{"compound": "NaSbS2", "space_group": "R-3m, no. 166", "method": "rev-vdW-DF2", "energy of formation [eV/atom]": -0.8}
{"compound": "Hf3Zr2S3Se7", "space_group": "P3m1, no. 156", "system": "(0001) plane strained biaxially by +1.5%", "method": "rVV10", "volume [Å³/atom]": 25}
{"compound": "CuMg4As3", "space_group": "P-6m2", "method": "revPBE", "theoretical band gap [eV]": 0.0}
{"compound": "SnSiO4", "space_group": "P2_1, no. 4", "method": "rSCAN", "energy of formation [eV/atom]": -2.2}
{"compound": "LaYAl2O6", "space_group": "I-42m, no. 121", "method": "GGA-PBEsol", "mean electron mass [m_e]": 0.64}
{"compound": "Gd2Au2GaBi", "space_group": "P-6m2, no. 187", "method": "GGA-PBEsol", "density [g/cm³]": 11.98, "mean distance to the nearest neighbour [Å]": 2.851, "lattice constant a [Å]": 4.663, "lattice constant c [Å]": 7.265, "mean distance from the Gd site to its 13 nearest neighbours [Å]": 3.257}
{"compound": "Mn2OSe", "space_group": "P-4m2, no. 115", "system": "(001) plane strained biaxially by -2%", "method": "GGA-PBEsol", "strain normal to the (001) plane [%]": 2.923}
{"compound": "TiBiFe2O6", "space_group": "R3, no. 146", "method": "GGA-PBEsol", "remark": "not the ground state", "density of states at the Fermi level [states/eV per atom]": 0.720, "spin polarisation near the Fermi level [%]": -100, "largest spin moment on one atom [μB]": 3.797}